Simulation summary

Compound	Method	Remark	Rhenium interstitial or interstitialcy migration barrier in the [1-30] direction [eV]
rhenium grain-boundary diffusion along the CSL Σ5 (310)[001] symmetric tilt boundary in face-centred cubic iridium	r²SCAN	this method missed its lab check; may depend on the cell's width	0.97